DFT results

[PBEsol ΔSCF on r²SCAN+rVV10 geometries] CH3-functionalized a-SiO2 with 4.1 Si-CH3 sites per nm², F atom (in a molecule with no bond to the surface; bonded to C; one of 3 alike) of intact adsorbed CF3COOH, areal coverage of 0.69 per square nanometer (remark: not checked against measurements; one small patch, and a learned potential made the glass): F 1s BE shift (reference: F attached to C in CF3COOH vapor) = -1.22 eV
[HSE06 ΔSCF on r²SCAN+rVV10 geometries] clean m-HfO2(001), F atom (in F5W; bonded to W, and to Hf of the surface; F-W 2.12 Å, F-surface Hf 2.10 Å) of reacted WF6 (split into F5OW (with O from the slab, on Hf) and F (on Hf)), areal coverage of 0.95 per square nanometer (remark: not checked against measurements; the surface is metastable, as it has a lower form; other products may be lower): F 1s BE shift (reference: F attached to W in WF6 vapor) = -1.82 eV